formula; space group; system; theory; result; experiment
Co₁₇Lu₂; R-3m; transition: Curie; PBE force theorem, Monte Carlo; TC from force-theorem Jij 1217 K; Co17Lu2 (P63/mmc): Curie temperature = 940 °C, or 1213 K
Rb2NbClF6; Fmm2; -; hybrid DFT (HSE06); calculated Eg 4.91 eV; -
K₂SiH₇; R-3m; -; DFT (PBE); magnetization M 0.00 μB per atom; -
BiYO₂Cl₂; P4mm; -; r2SCAN+rVV10; "crystal density 6.34 g/cm³; energy relative to competing phases 6 meV atom⁻¹; atomisation energy per atom 5.02 eV atom⁻¹"; -
SnCs₂I₂Br₄; I4/mmm; -; DFT (r2SCAN); heat of formation -1.32 eV atom⁻¹; -
double perovskite FeCa₂SbO₆; -; -; a test of r2SCAN+U's magnetic order (no splitting calculated); average altermagnetic spin splitting (HSE06) 0.000 eV; -
Bi₂BaLi₄; R-3m; -; HSEsol; V/N 25.2 A^3/atom; -
arsenopyrite-type RuSbS; -; -; DFT (PBE); heat of formation -0.45 eV atom⁻¹; -
ZrWC2; P63/mmc; -; DFT (r2SCAN); "crystal density 10.76 g/cm³; atomisation energy per atom 7.73 eV atom⁻¹; DOS at the Fermi level 0.091 per eV per atom"; -
Cr₂USi₂; I4/mmm; -; DFT (r2SCAN); heat of formation -0.39 eV atom⁻¹; -
Sc₃MgB₂O₄; R3m; -; DFT (PBE); "crystal density 3.43 g/cm³; energy relative to competing phases 195 meV atom⁻¹; atomisation energy per atom 6.25 eV atom⁻¹; DOS at the Fermi level 0.14 per eV per atom"; -
HgAu2GeTe4; I222; -; r2SCAN+rVV10; V/N 29.7 A^3/atom; -